vertical In2Se3-oct/PtSe2 heterostructure of monolayers | r2SCAN+rVV10 with HSE06 band edges | conduction band offset of the top layer with respect to the bottom layer: -1.178 eV
Pm-3m TbZn(110) on P6/mmm BaAg5(11-21) | r2SCAN+rVV10 | interface separation energy: 1.79 J/m^2 | shortest interatomic distance across the interface: 2.48 Å | work function difference (film minus the substrate): 0.32 eV